| formula | symmetry | measured | functional | result |
|---|---|---|---|---|
| Tl3 Y5 | P6₃/mcm, No. 193 | - | r2SCAN | magnetic moment per atom 0.00 μB per atom |
| Bi1 Br3 Se2 Sn2 | Cmc2₁, No. 36 | - | r2SCAN+rVV10 | magnetic moment per atom 0.00 μB per atom |
| Br2 Hg1 | Cmc2₁, No. 36 | formation enthalpy = -169 kJ/mol (orthorhombic) | r2SCAN+D4 | formation enthalpy -0.56 eV atom⁻¹ |
| Cs3 Fe1 Se3 | C2/m, No. 12 | - | r2SCAN+rVV10 | volumetric mass density 4.44 g/cm³; decomposition energy ΔEd (compound minus competing phases) 7 meV/atom; cohesive energy of the solid 3.36 eV atom⁻¹ |
| GaSbO4 | Cmmm | GaSbO4 (rutile, P42/mnm): density = 6.54 g/cm³ | r2SCAN | volumetric mass density 6.56 g/cm³; decomposition energy ΔEd (compound minus competing phases) -99 meV/atom; cohesive energy of the solid 4.59 eV atom⁻¹ |
| Mn1 Pt1 Rh1 Zn1 | F4̄3m, No. 216 | - | r2SCAN | formation enthalpy -0.59 eV atom⁻¹ |
| Br2 V1 | P3̄m1, No. 164 | - | r2SCAN+rVV10 | magnetic moment per atom 0.00 μB per atom |
| Ba3 O9 W2 | P3̄m1, No. 164 | - | r2SCAN | formation enthalpy -2.87 eV atom⁻¹ |